Computed values

Compound & Space group & Theory & Lowest optical phonon at the zone centre (negative if imaginary) [cm⁻¹] \\
\hline
ordered CsCuS0.5Se0.5 & #38 & DFT-PBEsol & 26.30 \\
FeCo6Ni2 & #71 & EAM (force field) & 106.1 \\
AgCu5 & #123 & MACE-MPA-0 (machine-learned potential) & 75.02 \\
Fe3B4 & #71 & PET-OMat-S (machine-learned potential) & 134.9 \\
HgAsP & #160 & DFT-r2SCAN & 17.58 \\
Fe3Co3Pt2Ni2 & P4mm & DFT-r2SCAN & 63.40 \\
Ag2SnSTe2 & #36 & DFT-PBEsol & 24.70 \\
KCdBiCl6 & #149 & MACE-MPA-0 (machine-learned potential) & 37.04 \\
Mn2Fe5Al & #139 & MACE-MPA-0 (machine-learned potential) & 137.6 \\
ordered YSc0.5In0.5N2 & #25 & DFT-PBEsol & -114.5 \\
MoRu2Al & #123 & PET-OMat-S (machine-learned potential) & 171.9 \\
KAs2 & #12 & MACE-MPA-0 (machine-learned potential) & 32.90 \\
Na2LiCoH6 & P-3m1 & DFT-PBEsol & 140.5 \\
Sn2Ge2S3Se5 & Pm & PET-MAD-S 1.6+D3(BJ) (machine-learned potential) & 61.83 \\
ordered Hf0.5Ti0.5Ni & #11 & DFT-PBEsol & 92.29 \\
RbZnI3 & #12 & DFT-PBEsol & 19.39 \\